compound; symmetry; system; method; remark; result
InAlPAs; R3m, rhombohedral; +6.75% shear strain between [1-100] and [0001]; PBE+D3; -; "strain energy E_s 9.789 meV atom⁻¹; shear stress σ_s 1.871 GPa"
Mn2PdZn; P4/mmm, tetragonal; +1% biaxial strain in the (001) plane, other dimensions held; PET-OMat-S (machine-learned potential); -; "strain energy E_s 2.008 meV atom⁻¹; mean biaxial stress (tension positive) 2.115 GPa"
ordered Hf0.25Zr0.75O2; I-42m, tetragonal; +0.5% uniaxial strain along [001]; PBE; -; "strain energy E_s 0.145 meV atom⁻¹; uniaxial stress (tension positive) 1.199 GPa"
InGa5As6; P3m1; -2% uniaxial strain along [0001]; PBE+D3(BJ); -; "strain energy E_s 3.803 meV atom⁻¹; uniaxial stress (tension positive) -2.583 GPa"
2H-MoTe2; -; -1% uniaxial strain along [11-20]; vdW-DF-cx; -; "strain energy E_s 1.089 meV atom⁻¹; uniaxial stress (tension positive) -1.294 GPa"
Sr2HfTiO6; P4/mmm, tetragonal; -1.6% biaxial strain in the (001) plane; PBEsol; doubtful; strain energy E_s 9.175 meV atom⁻¹
BaSrHfZrO6; Pmmm, orthorhombic; +0.75% shear strain between [001] and [010]; MACE-MPA-0 (machine-learned potential); doubtful: the cells may differ in a second way, such as a distortion that only some of them made, so their differences needn't come from the stated change; "strain energy E_s -2.476 meV atom⁻¹; shear stress σ_s 0.122 GPa"
Ge2ZrSnO6; R3m, rhombohedral; +2% biaxial strain in the (10-10) plane, other dimensions held; LAK; -; "strain energy E_s 8.226 meV atom⁻¹; mean biaxial stress (tension positive) 4.905 GPa"
C16 Al2Cu; -; +3% biaxial strain in the (001) plane, other dimensions held; PBEsol; -; "strain energy E_s 19.22 meV atom⁻¹; mean biaxial stress (tension positive) 6.684 GPa"
ordered WSe0.5Te1.5; P3m1, trigonal; -2.4% biaxial strain in the (0001) plane; PBE+D3(BJ); -; "strain energy E_s 15.77 meV atom⁻¹; mean biaxial stress (tension positive) -4.718 GPa"
InAlN2; Cm; +1.6% biaxial strain in the (001) plane; MACE-MPA-0 (machine-learned potential); -; "strain energy E_s 4.763 meV atom⁻¹; mean biaxial stress (tension positive) 3.558 GPa"
Sb2S3; C2/m, monoclinic; -3% biaxial strain in the (001) plane; PBE+D3(BJ); -; "strain energy E_s 10.26 meV atom⁻¹; mean biaxial stress (tension positive) -2.312 GPa"
Co4B3; C2/c; +1.5% uniaxial strain along [010]; PET-OMat-S (machine-learned potential); -; "strain energy E_s 1.575 meV atom⁻¹; uniaxial stress (tension positive) 4.321 GPa"
B2 MgAg; Pm-3m; +3% biaxial strain in the (001) plane, other dimensions held; EAM (force field); -; "strain energy E_s 15.02 meV atom⁻¹; mean biaxial stress (tension positive) 3.759 GPa"
Zn3InAlO6; R3m, rhombohedral; -2% biaxial strain in the (0001) plane; PBE; -; "strain energy E_s 8.045 meV atom⁻¹; mean biaxial stress (tension positive) -5.331 GPa"
InGa4P4Sb; R3m, rhombohedral; +0.5% uniaxial strain along [0001]; LDA; -; "strain energy E_s 0.249 meV atom⁻¹; uniaxial stress (tension positive) 0.691 GPa"
Ba2NbSnO6; P4/mmm; -0.8% biaxial strain in the (110) plane; PBE; -; "strain energy E_s 1.569 meV atom⁻¹; mean biaxial stress (tension positive) -1.778 GPa"
NiO; R-3m, rhombohedral; +3% uniaxial strain along [11-20]; PET-OMat-S (machine-learned potential); -; "strain energy E_s 5.736 meV atom⁻¹; uniaxial stress (tension positive) 6.791 GPa"
SnSb2Se2Te2; -; sheet, +3.2% uniaxial strain along a shortest lattice vector, other dimensions held; PBE; -; "strain energy E_s 4.999 meV atom⁻¹; uniaxial membrane stress (negative in compression) 2.269 N/m"
WMo3Se8; P-6m2; +0.5% uniaxial strain along [1-100]; rev-vdW-DF2; -; "strain energy E_s 0.274 meV atom⁻¹; uniaxial stress (tension positive) 0.804 GPa"
CuGaSiO4; Cc, monoclinic; +1% biaxial strain in the (001) plane, other dimensions held; SevenNet-l3i5 (machine-learned potential); doubtful: it relaxed to a cell whose proportions differ from the given one's by over 8%; "strain energy E_s 1.712 meV atom⁻¹; mean biaxial stress (tension positive) 2.304 GPa"
Co2NiSi6; I4/mmm, tetragonal; -1% uniaxial strain along [110]; GFN1-xTB (tight binding); -; "strain energy E_s 0.106 meV atom⁻¹; uniaxial stress (tension positive) -0.457 GPa"
wurtzite InP; -; -1.6% uniaxial strain along [1-100]; Vashishta (force field); -; "strain energy E_s 1.673 meV atom⁻¹; uniaxial stress (tension positive) -1.282 GPa"
ordered Si0.125Ge0.875; P3m1, trigonal; -4.5% uniaxial strain along [0001], other dimensions held; PBEsol; -; "strain energy E_s 23.12 meV atom⁻¹; uniaxial stress (tension positive) -7.620 GPa"
ordered Ta0.5Nb0.5N; P-6m2, hexagonal; +3.6% uniaxial strain along [1-100], other dimensions held; MACE-MPA-0 (machine-learned potential); -; "strain energy E_s 28.50 meV atom⁻¹; uniaxial stress (tension positive) 22.53 GPa"
tetragonal GeS2; I-42d; -1% biaxial strain in the (110) plane; PET-OMAD-S (machine-learned potential); -; "strain energy E_s 0.659 meV atom⁻¹; mean biaxial stress (tension positive) -0.453 GPa"
ferroelectric LiNbO3; R3c, rhombohedral; +2.4% biaxial strain in the (10-10) plane; PBEsol; -; "strain energy E_s 8.152 meV atom⁻¹; mean biaxial stress (tension positive) 5.360 GPa"
beta-AgAlO2; -; -2.4% biaxial strain in the (010) plane; WC; -; "strain energy E_s 5.631 meV atom⁻¹; mean biaxial stress (tension positive) -2.878 GPa"
W3MoSe8; P-6m2; -0.75% uniaxial strain along [1-100]; GFN1-xTB (tight binding); -; "strain energy E_s 0.561 meV atom⁻¹; uniaxial stress (tension positive) -1.277 GPa"
cubic BaZrO3; Pm-3m, cubic; -0.75% biaxial strain in the (001) plane; PBEsol; -; "strain energy E_s 2.022 meV atom⁻¹; mean biaxial stress (tension positive) -2.810 GPa"
Sc4RuZnGa2; R-3m, rhombohedral; -0.75% uniaxial strain along [0001]; PET-OMAD-S (machine-learned potential); -; "strain energy E_s 0.571 meV atom⁻¹; uniaxial stress (tension positive) -1.387 GPa"
alpha-TiNBr; -; -1.5% biaxial strain in the (001) plane; LDA; -; "strain energy E_s 6.276 meV atom⁻¹; mean biaxial stress (tension positive) -4.028 GPa"